{"formula": "clean Al(111) surface after addition of 3.6 Cl/nm²", "case": "recoil ejection of AlCl from the surface, kick along the outward normal to the group fragment of 1 Al and 1 Cl as a whole with ligands that it shared with its neighbours, which has 8 Al-Al and 1 Cl-Al bonds to the surface and whose Al lies 3.55 Å below the highest atom, 0.83 nm² cell at 0 K, one trajectory after a recoil of 4.001 eV", "xc": "r2SCAN molecular dynamics", "rise of the fragment of 1 Al and 1 Cl (at 159.52 fs) [Å]": 3.53, "rise of the fragment of 1 Al and 1 Cl (at 198.48 fs) [Å]": 4.01, "rise of the fragment of 1 Al and 1 Cl (at 245.23 fs) [Å]": 4.53, "rise of the fragment of 1 Al and 1 Cl (at 288.08 fs) [Å]": 5.01}